Calculated properties

crystal, method, remark, result
"zinc-blende ZnTe(100) deposited on tetragonal CdSnP2(100), fit 3", r2SCAN+rVV10 with HSE06 band edges, not checked against measurements, valence band lineup (ZnTe measured from CdSnP2) 0.49 eV; conduction band lineup (ZnTe measured from CdSnP2) 1.33 eV
I-43m Li3NbO4(100) on P4/nmm NaMgAs(001), r2SCAN+rVV10, -, interfacial work of separation 0.41 J/m²; shortest film–substrate distance 2.33 Å; interface dipole -0.14 eV
cubic SiC2N4(111) (distorted by relaxation)/hexagonal Ru(0001), r2SCAN+rVV10, this method missed its lab check, optical dielectric constant of the film's bulk crystal along the film normal 2.49
cubic ScPtSb(110)/monoclinic As2Se3(010), r2SCAN+rVV10, -, interfacial work of separation 0.97 J/m²; shortest film–substrate distance 2.57 Å; interface dipole -0.42 eV